Computed values

Compound & Symmetry & System & Theory & Remark & Lowest principal component of the activation elastic dipole tensor, transition state minus the orientation average of the ground state (positive if the crystal expands) [eV] & Intermediate principal value of the saddle-point elastic dipole tensor relative to the orientation-averaged ground state (positive = expansive) [eV] & Highest principal value of the activation elastic dipole tensor (saddle point minus orientation-averaged ground state, positive for expansion) [eV] \\
\hline
Rh & Fm-3m & Si migration by the vacancy mechanism, path: the lowest for long-range travel, on Rh's site, paired with a vacancy of Rh & RPBE & the same calculation in PBEsol missed its lab check & 0.0 & 2.9 & 9.9 \\
bixbyite In2O3 & Ia-3 & Zn migration by the vacancy mechanism, path: the lowest for long-range travel, on In's site, paired with a vacancy of In, charge -4 & r2SCAN & the pair may not be bound; a rival form or path lies close; not checked against measurements & -3.7 & 1.8 & 11.7 \\
Al & - & diffusion of Al-site Pt via Al vacancies, path: the lowest for long-range travel & RPBE & the same calculation in PBEsol missed its lab check & 2.7 & 4.5 & 5.8 \\
ZrSiO4 & I41/amd & C migration by the interstitial mechanism, path: the lowest for long-range travel along one line, charge +4 & PBEsol & a rival form or path lies close; not checked against measurements & -10.7 & 4.9 & 8.8 \\